{"compound": "β-Si3N4", "system": "Ge–C defect pair (Ge(Si)–C(N)), N site (3 × Si, 1.73–1.74 Å), q = -1", "method": "DFT-r2SCAN", "remark": "such values missed their lab check", "initial-state chemical shift of the nitrogen 1s binding energy for one atom 3.7 Å from the centre of the defect, referenced to the perfect lattice [eV]": -0.64}
{"compound": "alpha-quartz SiO2", "space_group": "P3221", "system": "C on O's site, charge 0, C1 symmetry, atom: the defect's C, with 2 Si as neighbours", "method": "PBEsol at r2SCAN's lattice", "highest single-atom vibrational wavenumber with all other atoms frozen [cm⁻¹]": 986}
{"compound": "bare amorphous InGaZnO4", "system": "Cl atom (bonded to Hf) of intact adsorbed HfCl4, coverage 0.86 per nm²", "method": "PBEsol ΔSCF on r2SCAN+rVV10 geometries", "remark": "not checked against measurements; one small patch, and a learned potential made the glass", "Cl 2p3/2 binding energy shift relative to Cl bonded to Hf in gas-phase HfCl4 [eV]": -1.89}
{"compound": "a-InGaZnO (In:Ga:Zn = 4:2:3)", "system": "O atom (neighbours Ga at 1.86 Å (which has 4 O), Ga at 1.94 Å (6 O), Zn at 1.98 Å (4 O), In at 2.40 Å (6 O); 3.49 Å from the defect) at interstitial H (charge -1; as H on metal; nearest metals Zn at 1.7 Å, In at 2.0 Å, Ga at 2.5 Å, Zn at 3.0 Å and In at 3.1 Å)", "method": "LAK ΔSCF on r2SCAN geometries", "remark": "not checked against measurements; a learned potential made the glass; usually not the lowest form at this charge; includes a lasting rearrangement of the glass; without the cell's charged background, about 0.2 eV higher per unit of positive charge", "O 1s BE shift vs. mean O BE of the defect-free film [eV]": 0.34}